Simulation summary

We ran HLE16 on a neutral Nb vacancy in KSrNb2O6F (space group Immm) (44-atom cell) and found that its net spin magnetization integrated over the cell is 0.999 μ_B and its maximum atom-resolved spin moment is 0.338 μ_B.
We ran r²SCAN+rVV10 on N substituting for O (site 3 of 3) in KFeTi2O6 (space group C2/c) (1 in 24) (remark: not the ground state) and found that its net spin magnetization integrated over the cell is 19 μ_B and its maximum atom-resolved spin moment is 3.798 μ_B.
We ran AM05 on neutral antisite I on the Pb sublattice (I(Pb)) (8-fold site) in Pb4F7I (space group Cmcm, orthorhombic) (24-atom simulation cell) (remark: doubtful: the cell's symmetry or starting geometry may have kept it from a lower structure) and found that its net spin magnetization integrated over the cell is 3 μ_B and its maximum atom-resolved spin moment is 1.896 μ_B.
We ran r2SCAN on a neutral S vacancy (site 3 of 3) in WMoS3Te (space group R3m) (24-atom cell) and found that its net spin magnetization integrated over the cell is 0.000 μ_B and its maximum atom-resolved spin moment is 0.000 μ_B.